Simulation summary

Q: What does LDA on r2SCAN+rVV10 geometries give for an unsupported (101) nanosheet comprising 6 cationic layers of t-HfO$_{2}$ (P42/nmc) (bare slab, Sc-doped in the central layers, 2 Hf replaced and 1 O removed per 45 Å² cell, indexed to a 3.6 × 3.6 × 5.2 Å cell) (remark: not checked against measurements; includes the doped film's leaving its phase)?
A: The solution energy (taking up bixbyite Sc2O3 and giving off monoclinic HfO2) is -0.075 eV per Sc and the abs. change in face-to-face E$_{vac}$ offset (doped vs. undoped) is 0.20 eV.